First-principles data

F-43m boron nitride (110) with an I41/amd BaCu2O2 (101) overlayer, lattice match 2 by r2SCAN+rVV10 with HSE06 band edges => valence band offset ΔEv (positive if lower in the substrate) 3.57 eV, conduction band offset ΔEc (positive if lower in the substrate) 0.361 eV
F-43m cadmium sulfide (110) covered by P6/mmm vanadium diboride (10-11) by r2SCAN+rVV10 with HSE06 band edges (remark: this method failed a lab check: a barrier's change between two metals on one substrate) => n-type Schottky barrier height -0.347 eV, p-type Schottky barrier height 2.46 eV
Fm-3m calcium fluoride (110) grown on Fddd scandium(III) selenide (001) by r2SCAN+rVV10 => ideal work of separation (W_sep) 0.802 J/m2, minimum interfacial distance 1.97 Å, potential step due to the interface dipole -1.87 eV
R-3m nickel bromide (0001) grown on Fm-3m cesium zirconium chloride (111) by r2SCAN+rVV10 => ideal work of separation (W_sep) 0.235 J/m2, minimum interfacial distance 3.81 Å, potential step due to the interface dipole 0.0399 eV